{"compound": "chalcopyrite MgSiN₂", "system": "(110) face, 9.8 Å film", "method": "PBEsol", "average nearest-neighbour interatomic distance [Å]": 1.799, "vertical distance between the film's topmost and bottommost nuclei [Å]": 8.534, "shortest interatomic distance [Å]": 1.642}
{"compound": "Th2S3-type Ti2O3", "space_group": "Pnma", "system": "(100) surface, 11.8 Å film", "method": "PBE", "average nearest-neighbour interatomic distance [Å]": 2.002, "vertical distance between the film's topmost and bottommost nuclei [Å]": 12.43, "shortest interatomic distance [Å]": 1.849}
{"compound": "Y₂O₃", "system": "(0001)-oriented film, about 10 Å thick, with Ga for the outermost Y", "method": "PBEsol", "average nearest-neighbour interatomic distance [Å]": 2.066, "thickness between the outermost atoms [Å]": 7.346, "distance from a substituted site to the nearest host atom in the film [Å]": 1.793}
{"compound": "hcp Zn", "system": "(101̄0) face, 13.6 Å film", "method": "PBEsol", "average nearest-neighbour interatomic distance [Å]": 2.586, "vertical distance between the film's topmost and bottommost nuclei [Å]": 11.54, "shortest interatomic distance [Å]": 2.586}
{"compound": "GaS", "space_group": "P-6m2", "system": "sheet, 2 layers", "method": "PBE+D3(BJ)", "average nearest-neighbour interatomic distance [Å]": 2.356, "thickness between the outermost atoms [Å]": 12.39, "average interlayer spacing [Å]": 7.727}
{"compound": "tetragonal ZrBrCl", "space_group": "P4/nmm", "system": "(100) face, 4.6 Å film", "method": "PBE", "average nearest-neighbour interatomic distance [Å]": 2.523, "vertical distance between the film's topmost and bottommost nuclei [Å]": 3.824, "shortest interatomic distance [Å]": 2.431}
{"compound": "rhombohedral TiNbC₂", "space_group": "R3̄m", "system": "(101̄0) face, 4.5 Å film", "method": "PBE", "average nearest-neighbour interatomic distance [Å]": 2.031, "vertical distance between the film's topmost and bottommost nuclei [Å]": 3.421, "shortest interatomic distance [Å]": 2.001}
{"compound": "Hf3SnSe8", "space_group": "P-3m1", "system": "sheet, 2 layers", "method": "PBE+D3(BJ)", "average nearest-neighbour interatomic distance [Å]": 2.681, "thickness between the outermost atoms [Å]": 9.346, "average interlayer spacing [Å]": 6.144}
{"compound": "orthorhombic LiInSe₂", "space_group": "Pna2₁", "system": "(010) face, 12.6 Å film", "method": "r²SCAN", "average nearest-neighbour interatomic distance [Å]": 2.533, "vertical distance between the film's topmost and bottommost nuclei [Å]": 11.10, "shortest interatomic distance [Å]": 2.443}
{"compound": "Cd2In2O5", "space_group": "P-3m1", "system": "sheet, 2 layers", "method": "PBE+D3(BJ)", "average nearest-neighbour interatomic distance [Å]": 2.243, "thickness between the outermost atoms [Å]": 22.59}
{"compound": "hexagonal LaScO₃", "space_group": "P6₃/mmc", "system": "(101̄0) face, 9.7 Å film", "method": "PBEsol", "average nearest-neighbour interatomic distance [Å]": 2.102, "vertical distance between the film's topmost and bottommost nuclei [Å]": 8.561, "shortest interatomic distance [Å]": 1.963}
{"compound": "hexagonal ScCu₂N₂I", "space_group": "P6̄m2", "system": "(112̄0) face, 8.1 Å film", "method": "r²SCAN", "average nearest-neighbour interatomic distance [Å]": 2.100, "vertical distance between the film's topmost and bottommost nuclei [Å]": 8.083, "shortest interatomic distance [Å]": 1.915}
{"compound": "B20 CoSi", "system": "(001) face, 6.6 Å film", "method": "PBE", "average nearest-neighbour interatomic distance [Å]": 2.311, "vertical distance between the film's topmost and bottommost nuclei [Å]": 5.140, "shortest interatomic distance [Å]": 2.291}
{"compound": "orthorhombic TaWSe₄", "space_group": "Pmmn", "system": "isolated sheet, 2 layers", "method": "PBE+D3(BJ)", "average nearest-neighbour interatomic distance [Å]": 2.551, "thickness between the outermost atoms [Å]": 9.754, "average interlayer spacing [Å]": 6.330}
{"compound": "tetragonal BaPtSi₃", "space_group": "I4mm", "system": "(100) face, 6.6 Å film", "method": "PBEsol", "average nearest-neighbour interatomic distance [Å]": 2.600, "vertical distance between the film's topmost and bottommost nuclei [Å]": 4.680, "shortest interatomic distance [Å]": 2.372}
{"compound": "berndtite (SnS₂)", "space_group": "P3̄m1", "system": "isolated sheet, 1 layer", "method": "PBE+D3(BJ)", "average nearest-neighbour interatomic distance [Å]": 2.584, "thickness between the outermost atoms [Å]": 2.968, "cell parameter a [Å]": 3.664}
{"compound": "monoclinic InGaSSe", "space_group": "Cm", "system": "isolated sheet, 2 layers", "method": "PBE+D3(BJ)", "average nearest-neighbour interatomic distance [Å]": 2.459, "thickness between the outermost atoms [Å]": 13.40, "average interlayer spacing [Å]": 8.057}
{"compound": "NiSi", "system": "(001) film, about 11 Å thick, with Pt for the outermost Ni", "method": "PBE", "average nearest-neighbour interatomic distance [Å]": 2.365, "thickness between the outermost atoms [Å]": 10.19, "distance from a substituted site to the nearest host atom in the film [Å]": 2.345}
{"compound": "CoNi", "space_group": "R-3m", "system": "(10-10) surface, 4.2 Å film", "method": "PBEsol", "average nearest-neighbour interatomic distance [Å]": 2.344, "vertical distance between the film's topmost and bottommost nuclei [Å]": 3.207, "shortest interatomic distance [Å]": 2.323}
{"compound": "rock-salt TaC", "space_group": "Fm-3m", "system": "(110) surface, 11.0 Å film", "method": "PBEsol", "average nearest-neighbour interatomic distance [Å]": 2.172, "vertical distance between the film's topmost and bottommost nuclei [Å]": 9.464, "shortest interatomic distance [Å]": 2.088}
{"compound": "monoclinic Ba₂Ni₅Ge₄", "space_group": "C2/m", "system": "(100) face, 10.8 Å film", "method": "PBEsol", "average nearest-neighbour interatomic distance [Å]": 2.481, "vertical distance between the film's topmost and bottommost nuclei [Å]": 9.135, "shortest interatomic distance [Å]": 2.267}
{"compound": "tetragonal HfZrN₂", "space_group": "P4/mmm", "system": "(110) face, 4.6 Å film", "method": "PBE", "average nearest-neighbour interatomic distance [Å]": 2.219, "vertical distance between the film's topmost and bottommost nuclei [Å]": 2.378, "shortest interatomic distance [Å]": 2.181}
{"compound": "Rb3BrI2", "space_group": "P4/mmm", "system": "(110) surface, 12.1 Å film", "method": "PBEsol", "average nearest-neighbour interatomic distance [Å]": 3.584, "vertical distance between the film's topmost and bottommost nuclei [Å]": 9.332, "shortest interatomic distance [Å]": 3.434}
{"compound": "orthorhombic CuZnO₂", "space_group": "Pmma", "system": "(110) face, 3.9 Å film", "method": "PBEsol", "average nearest-neighbour interatomic distance [Å]": 1.927, "vertical distance between the film's topmost and bottommost nuclei [Å]": 1.397, "shortest interatomic distance [Å]": 1.886}
{"compound": "face-centered cubic Ru", "system": "(311) face, 9.2 Å film", "method": "PBE", "average nearest-neighbour interatomic distance [Å]": 2.595, "vertical distance between the film's topmost and bottommost nuclei [Å]": 7.743, "shortest interatomic distance [Å]": 2.560}
{"compound": "monoclinic GeSi₂C₂Sn", "space_group": "Cm", "system": "(010) face, 6.9 Å film", "method": "PBEsol", "average nearest-neighbour interatomic distance [Å]": 1.968, "vertical distance between the film's topmost and bottommost nuclei [Å]": 6.289, "shortest interatomic distance [Å]": 1.784}
{"compound": "trigonal GaAlAsSb", "space_group": "P3m1", "system": "(112̄0) face, 6.3 Å film", "method": "PBE", "average nearest-neighbour interatomic distance [Å]": 2.524, "vertical distance between the film's topmost and bottommost nuclei [Å]": 4.909, "shortest interatomic distance [Å]": 2.445}
{"compound": "tetragonal Y₂Sc₂InN₅", "space_group": "I4mm", "system": "(110) face, 7.0 Å film", "method": "PBEsol", "average nearest-neighbour interatomic distance [Å]": 2.227, "vertical distance between the film's topmost and bottommost nuclei [Å]": 4.765, "shortest interatomic distance [Å]": 2.125}
{"compound": "Al₃BP₄", "system": "isolated sheet", "method": "PBEsol", "average nearest-neighbour interatomic distance [Å]": 2.059, "thickness between the outermost atoms [Å]": 0.000, "cell parameter a [Å]": 7.495, "B–neighbour distance averaged over the 3 closest atoms [Å]": 1.923, "Al–neighbour distance averaged over the 3 closest atoms [Å]": 2.252}
{"compound": "W3Mo2", "space_group": "I4/mmm", "system": "(110) surface, 4.4 Å film", "method": "PBEsol", "average nearest-neighbour interatomic distance [Å]": 2.565, "vertical distance between the film's topmost and bottommost nuclei [Å]": 2.066, "shortest interatomic distance [Å]": 2.561}
{"compound": "cubic MoOS", "space_group": "F4̄3m", "system": "(110) face, 9.8 Å film", "method": "PBE", "average nearest-neighbour interatomic distance [Å]": 2.158, "vertical distance between the film's topmost and bottommost nuclei [Å]": 8.788, "shortest interatomic distance [Å]": 1.947}
{"compound": "monoclinic Sn₂GeSe₆", "space_group": "C2/m", "system": "isolated sheet, 2 layers", "method": "r²SCAN+D3(BJ)", "average nearest-neighbour interatomic distance [Å]": 2.630, "thickness between the outermost atoms [Å]": 9.434, "average interlayer spacing [Å]": 6.204}